DFT results

crystal; symmetry; case; theory; remark; result
ZrMo2SiC4; P3m1; (11-20) surface, 6.8 Å film; HISS+SOC; doubtful; computed band gap Eg 0.31 eV
RhCu2Al3(11-20) slab; P-3m1; 6.3 Å thick layer; hybrid DFT (HSE06); doubtful: it includes the strain energy of another functional's geometry; E_surf 1.41 J m-2
Mg4LaZn8; C2/m; Cd substituting for Mg, 1 in 8; PET-OMat-S (machine-learned potential); -; substitution energy 0.05 eV
Ru2RhAl3; P4/mmm; -; AM05; -; DOS within ~0.4 eV of EF 0.577 states/eV per atom
Ba2LaRuO6; P-1; P_Ru defect, sublattice concentration 1/4; hybrid DFT (HSE06); not the ground state; substitution energy -2.86 eV
YSc2InN; P2/m; Ti substituting for Sc, 1 in 12; SevenNet-l3i5 (machine-learned potential); -; substitution energy 0.71 eV
MgRuO4; P21/c; -; SevenNet-l3i5 (machine-learned potential); -; cell volume per atom 11.0 A^3/atom
Mg4AlSn; P4/mmm; -; DFT (r2SCAN); -; DOS within ~0.2 eV of EF 0.336 states/eV per atom